Computed values

We ran r²SCAN+rVV10 on an Al atom (in C4H10AlO; bonded to O and C, and to 3 O of the surface) of the adsorbed product of the step O-H* + AlMe2(OiPr) → O-AlMe(OiPr)* + CH4 on hydroxylated (010) surface of β-Ga₂O₃ with OH densities of 5.8 nm⁻² (terminal) and 5.8 nm⁻² (bridging) (coverage 0.73 per nm²) (remark: the product may have lower forms) and found that its Al–O bond length is 1.88 Å, its Al–C bond length is 1.99 Å, its shortest adsorbate–surface Al–O distance is 1.81 Å, its length of the longest bond from aluminum to surface oxygen is 1.99 Å and its z coordinate relative to the highest non-hydrogen atom of the slab without adsorbate is -0.1 Å.